Simulation summary

GGA-PBEsol predicts that beta-Si<sub>3</sub>N<sub>4</sub> has a directional harmonic mean hole mass ⟨1/m<sub>h</sub>*⟩⁻¹ of 1.017 m_e.
LDA predicts that AlB<sub>7</sub>N<sub>8</sub> (Pmm2, #25) (at 2 GPa) has a directional harmonic mean hole mass ⟨1/m<sub>h</sub>*⟩⁻¹ of 1.223 m_e.
GGA-PBE gives ordered Cd<sub>0.5</sub>Zn<sub>0.5</sub>MoO<sub>4</sub> (P2, #3) (remark: doubtful) a directional harmonic mean hole mass ⟨1/m<sub>h</sub>*⟩⁻¹ of 1.104 m_e.
r²SCAN gives double perovskite Cs<sub>2</sub>AgInF<sub>6</sub> (+3% uniaxial strain along [001], other dimensions held) (remark: doubtful) a directional harmonic mean hole mass ⟨1/m<sub>h</sub>*⟩⁻¹ of 2.117 m_e.